We ran DFT-PBE on Ni2PtPd3Si3 (space group Amm2) and found that its volume is 13.8 Å³ per atom.